First-principles data

[r²SCAN] Ni4Rh3Ir4 [Immm]: volume = 12.8 Å³/atom
[r²SCAN+rVV10] La8Ge3AsTe4 [#166]: volume = 32.3 Å³/atom
[r²SCAN+rVV10] C16H17NO [#4]: volume = 8.6 Å³/atom
[r²SCAN] PdSc2Se [#63]: volume = 19.7 Å³/atom
[r²SCAN] InFeCu2S4 [#121]: volume = 19.7 Å³/atom
[r²SCAN] VFeRuAl [F-43m]: volume = 12.4 Å³/atom
[r²SCAN] Ga2Mg6Ca [#123]: volume = 22.7 Å³/atom
[r²SCAN] Sc5O [C2/c]: volume = 20.4 Å³/atom
[r²SCAN] SrCa4Pd [Immm]: volume = 38.8 Å³/atom
[r²SCAN] Ga3Pt4TiY2 [#115]: volume = 18.4 Å³/atom
[r²SCAN] Pd2AgZn3 [P4/mmm]: volume = 14.5 Å³/atom
[r²SCAN+U] PuPb2CsO6 [#146]: volume = 20.0 Å³/atom